crystal & space group & case & method & remark & result \\
\hline
Ta at the fcc Ir Σ7 (321)[$\bar{1}$11] symmetric tilt GB & - & replacing the least crowded iridium atom, one solute atom for every 0.83 nm² & r2SCAN & this method missed its lab check & segregation energy ΔE$_{seg}$ from a bulk Ir substitutional site (negative if bound) -0.09 eV \\
zinc-blende GaAs & F-43m & Ta on Ga's site, charge +1, spin 1/2, about D2d symmetry, nucleus: Ta with 4 As at 2.50 Å, part of the defect and with the most spin & DD-PBE0 on HSE06 geometries & transition-metal guests' couplings missed their lab check; much of the isotropic part may be the PAW potential's error; the PAW potential made test molecules' isotropic parts too large; the orbital term is left out, and may be large; the isotropic part lacks core polarization & A$_{iso}$(¹⁸¹Ta) -169 MHz \\
Pd(111) with 1.0 F/nm² on the terrace & - & etch step *PdF + *F → PdF2(g) (the Pd is an adatom, and takes F from the terrace), lateral cell area of 1.05 nm² & RPBE//r2SCAN+rVV10 & not checked against measurements; its electronic state is in doubt; the saddle may be that of another motion & E$_a$ -0.01 eV; energy barrier of the back reaction from the adsorbed products 0.80 eV \\
the gas-phase ligand exchange RuCl4 + SiH2Cl2 → RuHCl3 + SiHCl3 & - & - & CCSD(T)//ωB97X-D3(BJ) & not checked against measurements; a ground state's spin is unsure; its basis overbinds saddles with such heavy atoms, so the barrier is probably too low & enthalpy barrier at 298 K with respect to the free reactants on the singlet potential energy surface 54.9 kJ mol⁻¹ \\